crystal, symmetry, case, method, result
YCBr, C2/m, "wavelength: 633, thickness: 10", GGA-PBEsol, minimum plasma frequency over polarization directions 0.34 eV; ratio of the second-largest to the largest principal plasma energy 0.78; photon-energy span of the optically clear window above the lowest-lying plasmon mode 0.08 eV; reflectivity at 633 nm 35 %; plasmonic quality factor −ε1/ε2 at 633 nm 0.00; CIE L* 58
TiB, Pnma, -, GGA-PBEsol, resistivity of a square wire of width 8 nm at 300 K 14.4 μΩ·cm
CaPd2Al3, P6/mmm, -, GGA-PBE, volume 18 Å^3/atom
Sr7CaSi4S16, P1, -, r²SCAN, enthalpy of formation -1.8 eV atom⁻¹
Cs2BrCl5, P2_1/m, -, DD-r2SCANH with spin-orbit coupling, calculated bandgap 5.2 eV
Cs2PbHgI6, I4/m, -, r2SCAN+rVV10, enthalpy of formation -1.0 eV atom⁻¹
CmCl3, P6_3/m, -, r²SCAN, enthalpy of formation -2.6 eV atom⁻¹
CsRhAs, P4/nmm, -, r2SCAN+rVV10, enthalpy of formation -0.6 eV atom⁻¹